## CrPdOSe (space group Pm)
LDA results
shortest distance from O to its first shell of neighbours: 1.934 Å
longest distance from O to its first shell of neighbours: 2.031 Å

## σ-Ni2P2O7
GGA-PBEsol results
remark: not the ground state
shortest distance from O to its first shell of neighbours: 1.535 Å
longest distance from O to its first shell of neighbours: 1.563 Å

## HfMg4SiO8 (space group C2/m)
GGA-PBE results
shortest distance from O to its first shell of neighbours: 1.796 Å
longest distance from O to its first shell of neighbours: 2.133 Å

## Si2CO6 (space group C2)
LDA results
shortest distance from O to its first shell of neighbours: 1.377 Å
longest distance from O to its first shell of neighbours: 1.609 Å